DFT results

crystal	theory	remark	transition-state Hf–C bond length for the bond being broken [Å]	magnitude of the imaginary vibrational wavenumber at the saddle point, slab kept rigid [1/cm]	net adsorbate charge at the transition state from Bader analysis [e]	ZPE difference between transition state and initial state [eV]
reaction HfHCpCl* → HfHCl* + (Cp)* on Hf/N-terminated HfN(100)	rev-vdW-DF2	close to its periodic image, so may depend on the cell's size; a much lower path may exist; DFT didn't follow the whole path	3.87	25	-1.01	-0.05